HSE06 run on AgTbTe₂ (P4̄2₁m) finished: calculated E_gap = 1.65 eV
r2SCAN+D4 run on AuS₂Br (C222₁) finished: calculated E_gap = 1.14 eV
WC run on delafossite AgInO2 (R-3m), -3% uniaxial strain along [11-20], other dimensions held finished: calculated E_gap = 0.27 eV; vs lab value: unstrained AgInO2 (α, delafossite, R-3m): band gap 1.9 eV
HSE06 run on ZnAg₂I₄ (P4̄2m) finished: calculated E_gap = 3.07 eV
LC-ωPBE run on Sr₃Ra₃S₂O₄ (P1̄) finished: calculated E_gap = 8.33 eV
PBEsol run on GaAlIn₂S₆ (P1) finished: calculated E_gap = 1.60 eV
HSE06 run on Na₂Se₅ (C2/m) finished: calculated E_gap = 1.10 eV
HSE06 run on Al₄Ga₃InN₈ (P3m1) finished: calculated E_gap = 2.54 eV